{"compound": "Ta2Ti2CN", "space_group": "P3m1", "method": "SOGGA", "ΔE_f [eV/atom]": -0.97}
{"compound": "Pb2Cl5F", "space_group": "I4mm", "method": "DFT-HSE06", "D_calc [g/cm^3]": 3.594, "mean NN distance [Å]": 2.402, "unit cell dimension a [Å]": 7.468, "unit-cell parameter c [Å]": 10.12, "average nearest-neighbor distance for fluorine atoms [Å]": 2.206, "average nearest-neighbor distance for chlorine atoms [Å]": 2.510}